Simulation summary

orthorhombic SnCd3Cu2 (space group Cmmm) by DFT-HSE06 → density of states N(E) averaged over approximately EF ± 0.2 eV 0.267 states/eV per atom
monoclinic Au2SrBa3O (space group C2/m), uniaxial [010] strain of -0.5% by DFT-PBEsol (remark: doubtful: it relaxed to a cell whose proportions differ from the given one's by over 8%) → density of states N(E) averaged over approximately EF ± 0.2 eV 0.746 states/eV per atom, E(ε) − E(0) 0.162 meV atom⁻¹, σ (uniaxial, tension positive) -0.207 GPa
rhombohedral CuCo3Ti2 (space group R-3m) by mBEEF (remark: doubtful) → density of states N(E) averaged over approximately EF ± 0.2 eV 0.775 states/eV per atom, spin polarization ratio near the Fermi energy -18.66 %, maximum atom-resolved spin moment 1.521 μB
hexagonal yttrium disilicide (YSi2) (space group P6/mmm), +2% strain along [0001], no Poisson relaxation by DFT (LDA) → density of states N(E) averaged over approximately EF ± 0.2 eV 0.576 states/eV per atom, average vF 7.085 10⁵ m/s